Calculated properties

With GGA-PBEsol, we obtain for ZnHg$_2$MgS$_4$ (space group R3m) a volume per atom of 23 Å³ per atom.
Calculations on delafossite CuYO$_2$ (space group R$\bar{3}$m) ((0001)-plane biaxial strain: +1%) with r²SCAN yield a volume per atom of 16 Å³ per atom.
With GGA-PBEsol, we obtain for OsBaF$_6$ (space group R$\bar{3}$m) (at 10 gigapascals) a volume per atom of 13 Å³ per atom.
With MACE-MPA-0 (machine-learned potential), we obtain for Pt5Ni2 (space group I4/mmm) (+0.5% uniaxial strain along [110]) an E(ε) − E(0) of 0.158 meV atom⁻¹ and a uniaxial stress σ (positive in tension) of 0.701 GPa.
With revTPSS, we obtain for GaIn$_4$P$_3$As$_2$ (space group Imm2) a median optical transition energy of 3.822 eV.
Calculations on Ca2Ir4InGe3 (space group P-4m2) with MACE-MPA-0 (machine-learned potential) yield an elastic modulus C$_{44}$ of 29.55 GPa, a VRH Poisson's ratio of 0.377, a longitudinal sound speed in the polycrystalline material of 3.948 km/s, a transverse elastic wave velocity in the polycrystal of 1.753 km/s and a Debye temperature from elastic constants of 220.4 K.
Calculations on In$_5$Pd$_2$Zr (space group I4/mmm) with r²SCAN yield a N(E) within ~0.2 eV of E$_F$ of 0.229 states/eV per atom.
With GGA-PBEsol, we obtain for NaBiSTe (space group R3m) (remark: without LO-TO splitting) a highest phonon wavenumber at q = 0 (without LO–TO splitting) of 200 cm^-1.
Calculations on Kr (space group Im-3m) with DD-r2SCANH yield a computed direct band gap of 12.09 eV and a median optical transition energy of 17.54 eV. In the lab, Kr (solid, Fm-3m) shows a band gap of 11.7 eV (20 K, optical absorption).
Calculations on antifluorite K2ReCl6 (space group Fm-3m) with LDA (remark: not the ground state) yield a largest local magnetic moment (spin contribution) of 2.083 μB. When it is measured, the ordered moment is 2.6 μB (for Re, 4.2 K).
With mBJ, we obtain for C8H10N2O6 (space group P1) (+2.4% uniaxial strain along [100]) a computed direct band gap of 4.145 eV.
Calculations on MnCrHf$_2$ (space group Fm$\bar{3}$m) (-3% strain along [111], no Poisson relaxation) with r2SCAN+SOC yield a N(E) within ~0.2 eV of E$_F$ of 0.674 states/eV per atom, a largest local magnetic moment (spin contribution) of 2.579 μB and a largest magnitude of the atomic orbital moment μ$_L$ of 0.088 μB.
Calculations on VAlO3 (space group P63/mmc) (spins 90° spiral) with GGA-PBEsol yield a largest local magnetic moment (spin contribution) of 1.851 μB and an energy with respect to the calculation started from parallel spins of -0.175 meV per V atom.
With MACE-MPA-0 (machine-learned potential), we obtain for Cr$_7$Mo (space group I4/mmm) (at 6 gigapascals) a G$_{VRH}$ of 116.0 GPa, a Young's modulus E in the Hill approximation of 302.4 GPa, an elastic modulus C$_{11}$ of 404.4 GPa, an elastic modulus C$_{12}$ of 224.5 GPa, an elastic modulus C$_{13}$ of 140.7 GPa and an elastic modulus C$_{33}$ of 478.2 GPa.
Calculations on InScAu$_2$S$_4$ (space group P222$_1$) with MACE-MPA-0 (machine-learned potential) (remark: without LO-TO splitting) yield a highest phonon wavenumber at q = 0 (without LO–TO splitting) of 347 cm^-1.
With r2SCAN+rVV10, we obtain for ZnMg$_2$O$_3$ (space group P2$_1$/m) a volume per atom of 11 Å³ per atom.
With PET-OMat-S (machine-learned potential), we obtain for Sc2PdZn (space group Fm-3m) (remark: without LO-TO splitting) a highest phonon wavenumber at q = 0 (without LO–TO splitting) of 215 cm^-1.
With vdW-DF3-opt1, we obtain for As$_3$N$_5$ (space group C2/c) (at 20 gigapascals) a m$_h$* (harmonic average over directions) of 0.907 mₑ.
With r²SCAN, we obtain for TaNbB3 (space group Amm2) a lattice constant a of 3.121 Å, a b of 3.302 Å, a lattice constant c of 19.45 Å, a ρ of 10.15 g/cc, a mean nearest-neighbour (NN) spacing of 2.046 Å and a shortest Nb–neighbor distance in the first coordination shell of 2.364 Å.
Calculations on Mo$_5$WTiTa (space group I4mm) with PET-OMat-S (machine-learned potential) yield a G$_{VRH}$ of 80.33 GPa, a Young's modulus E in the Hill approximation of 215.9 GPa, an elastic modulus C$_{11}$ of 333.3 GPa, an elastic modulus C$_{12}$ of 196.8 GPa, an elastic modulus C$_{13}$ of 160.8 GPa and an elastic modulus C$_{33}$ of 371.7 GPa.
Calculations on Al2Zr2TeSe (space group P4mm) with GGA-PBEsol yield a formation energy of -0.3 eV/atom.
Calculations on C$_2$H$_6$Hg (space group P2$_1$/c) with DD-RSH-CAM yield a computed direct band gap of 6.658 eV.
Calculations on InV4Cu3O12 (space group Im-3) with GGA-PBEsol yield a N(E) within ~0.4 eV of E$_F$ of 0.406 states/eV per atom, a degree of spin polarisation around E$_F$ of 27.02 %, a G$_{VRH}$ of 97.29 GPa, a Young's modulus E in the Hill approximation of 255.7 GPa, an elastic modulus C$_{11}$ of 394.2 GPa and an elastic modulus C$_{12}$ of 146.3 GPa.
Calculations on FeSnPb (space group Ima2) (spins alternating (100) planes) with BLYP (remark: doubtful: it includes the strain energy of another functional's geometry) yield an E − E$_{FM}$ (reference started ferromagnetic) of 262.9 meV per Fe atom.
Calculations on BeCdHgTe3 (space group P3m1) with GGA-PBEsol (remark: without LO-TO splitting) yield a highest phonon wavenumber at q = 0 (without LO–TO splitting) of 462 cm^-1.
Calculations on CuBSSe (space group Cc) with TASK yield a computed direct band gap of 1.998 eV.
Calculations on NiCs$_2$TeO$_6$ (space group P$\bar{3}$m1) (at 8 gigapascals) with GGA-PBEsol yield a volume per atom of 15 Å³ per atom.
Calculations on Hf4RuAlC2 (space group P-6m2) with PBEsol+SOC yield a N(E) within ~0.2 eV of E$_F$ of 0.534 states/eV per atom.
Calculations on Ti4CN (space group Cmmm) (on the lattice of Hf4CN) with LAK yield a computed band gap of 0.0 eV.
Calculations on TaInO$_4$ (space group Cmc2$_1$) with BEEF-vdW yield a conduction-band effective mass of 0.50 mₑ.
Calculations on Pd6Si (space group P4/mmm) (at 4 GPa) with r²SCAN yield a lattice constant a of 3.887 Å, a lattice constant c of 6.838 Å, a ρ of 10.71 g/cc, a mean nearest-neighbour (NN) spacing of 2.499 Å, a shortest Pd–neighbor distance in the first coordination shell of 2.399 Å and a longest Pd bond length in the first coordination shell of 2.798 Å.
With HSE, we obtain for SiTe2 (space group I4/mcm) (remark: doubtful) a N(E) within ~0.2 eV of E$_F$ of 0.176 states/eV per atom.